* Mg3Ru2CuSn3 in P-62m: DFT-r2SCAN Fermi-level DOS including spin-orbit effects 0.41 per eV per atom